Computed values

Task: estimate the r2SCAN+U result for Ni3NbO6 (P-1).
Answer: formation energy -1.73 eV per atom

Task: estimate the DFT (r2SCAN) result for Co₂TaLiB₈ (Amm2).
Answer: formation energy -0.30 eV per atom